{"formula": "Ir3Pd", "sg": "Pmmn", "case": "on the lattice of Co3Pd", "xc": "r2SCAN meta-GGA", "elastic Debye temperature [K]": 460.0}
{"formula": "In2Ga2PAsSb2", "sg": "Amm2", "xc": "MACE-MPA-0 (machine-learned potential)", "elastic Debye temperature [K]": 227.4}
{"formula": "MnRhNiGa", "sg": "Pmmm", "xc": "DFT (PBEsol)", "elastic Debye temperature [K]": 411.2}
{"formula": "Cs2NaP", "sg": "P6_3/mmc", "xc": "DFT (PBEsol)", "elastic Debye temperature [K]": 125.7}
{"formula": "Pd5S", "sg": "C2/m", "xc": "DFT (PBEsol)", "elastic Debye temperature [K]": 284.7}
{"formula": "Ac2SeTeH2", "sg": "P-3m1", "xc": "DFT (PBEsol)", "elastic Debye temperature [K]": 269.6}
{"formula": "MnIrCoGe", "sg": "F-43m", "xc": "r2SCAN meta-GGA", "elastic Debye temperature [K]": 364.0}
{"formula": "InLaAu2Zn2", "sg": "C2/m", "xc": "r2SCAN meta-GGA", "elastic Debye temperature [K]": 207.4}
{"formula": "Nb2In", "sg": "I4/mmm", "xc": "r2SCAN meta-GGA", "elastic Debye temperature [K]": 358.6}
{"formula": "K4Na2SbBi", "sg": "P-6m2", "xc": "r2SCAN meta-GGA", "elastic Debye temperature [K]": 183.6}
{"formula": "La2TbAg", "sg": "P4/mmm", "xc": "MACE-MPA-0 (machine-learned potential)", "elastic Debye temperature [K]": 153.2}
{"formula": "Nb11V", "sg": "Cmmm", "xc": "r2SCAN meta-GGA", "elastic Debye temperature [K]": 229.4}